Calculated properties

wurtzite AlN, Ca_Al–Ca_Al complex, charge 0, spin 1, about C1 symmetry, nucleus: Al with 4 N at 1.84 to 1.89 Å, 1.84 Å from the atom with the most spin, mean of 2 alike | hybrid DFT (HSE06) (remark: the isotropic part lacks core polarization) | principal ²⁷Al hyperfine value (smallest in size): -13.4 MHz | principal ²⁷Al hyperfine value (middle in size): -14.7 MHz | principal ²⁷Al hyperfine value (largest in size): -15.3 MHz